DFT results

When orthorhombic SrCuInSeS2 (space group Cmc21) is calculated with r2SCAN meta-GGA, the hole mass (harmonic mean over directions) is 0.811 m_e and the energy of mixing from SrCuInS3 and SrCuInSe3 in the Cmcm structure is -4.11 meV/atom.

We ran DFT-LDA on the neutral S vacancy (V_S) in antifluorite lithium sulfide (48-atom cell, S-rich) (remark: doubtful: it includes the strain energy of another functional's geometry) and found that its formation energy is 4.9 eV.

When orthorhombic ordered MnCoSi0.5Ge0.5 (space group Pmn21) is calculated with PBEsol+DMFT, the largest lasting moment of a d shell in the paramagnet is 3.130 μB and the largest instantaneous moment of a d shell is 3.373 μB.

When monoclinic manganese iron silicide (MnFeSi2) (space group P21) is calculated with r2SCAN meta-GGA, the density of states within about 0.2 eV of the Fermi level is 0.482 states/eV per atom, the spin polarisation near the Fermi level is -73.40 % and the largest spin moment on one atom is 1.968 μB.

When orthorhombic Hf6CoPd2 intermetallic (space group Amm2) is calculated with BEEF-vdW, the density of states within about 0.2 eV of the Fermi level is 1.054 states/eV per atom.

When trigonal hafnium titanium niobium nitride (HfTiNbN3) (space group P3m1) is calculated with HSE12s (remark: doubtful: the result may have an error that comes from the set-up or the analysis), the density of states within about 0.4 eV of the Fermi level is 0.334 states/eV per atom.

When orthorhombic lutetium titanium oxide (Lu2TiO5) (space group Cmcm) is calculated with r2SCAN meta-GGA, the volume is 14 Å³ per atom.

We ran GGA-PBEsol on neutral Be on the As site (Be_As) (8-fold site) in tetragonal rubidium beryllium arsenide (RbBe4As3) (space group P4/mmm) (64-atom cell, from the pure elements) (remark: doubtful) and found that its formation energy is 2.0 eV.

When a neutral N vacancy (site 6 of 6) in HfZr4TiN6 (space group P3m1) (36-atom cell, from the pure elements) is calculated with MS0 (remark: doubtful: it includes the strain energy of another functional's geometry), the formation energy is 3.3 eV.

We ran GGA-PBEsol on the (110) surface of ZrPtPdIn (space group F-43m) (9.3 Å film) and found that its density of states within about 0.2 eV of the Fermi level is 0.657 states/eV per atom.

When a (11-20) slab of trigonal ordered In0.75Al0.25As0.5Sb0.5 (space group P3m1) (6.6 Å film) is calculated with HSE06 hybrid DFT, the electron affinity is 4.1 eV.

We ran r2SCAN meta-GGA on a neutral Ga vacancy in NbV2Ga2 (space group P4/mbm) (30-atom cell) and found that its density of states within about 0.4 eV of the Fermi level is 0.715 states/eV per atom.